Computed values

| Crystal | Symmetry | Case | Theory | Remark | Result |
|---|---|---|---|---|---|
| diamond cubic Si | Fd-3m | Al on Si's site next to Pt on Si's site, net spin 0 μB at charge +1 and 1 μB at charge 0 | DD-r2SCAN | the carrier changes its orbital on the way; such barriers missed their lab check, and real ones can be far lower | Marcus barrier for conduction-band electron capture by the +1 charge state 0.98 eV; non-radiative hole-capture barrier by Marcus theory, starting from charge state 0 0.08 eV |
| monoclinic HfO2 | P21/c | Sn on Hf's site next to interstitial Li, net spin 0 μB at charge +1 and 1 μB at charge 0 | HISS | one charge is never the lowest (negative U); the host also self-traps holes; from an extrapolated curve; such barriers missed their lab check, and real ones can be far lower | non-radiative hole-capture barrier by Marcus theory, starting from charge state 0 2.45 eV |